Simulation summary

## Al$_{3}$B$_{4}$P$_{5}$As$_{2}$ [Imm2]
hybrid DFT (HSE06) results
computed lowest direct band-gap energy E$_{dir}$: 0.585 eV

## Ti6Sn2As [P-62m]
DFT-PBEsol results
lowest zone-center optical phonon frequency (negative if imaginary): 103.2 1/cm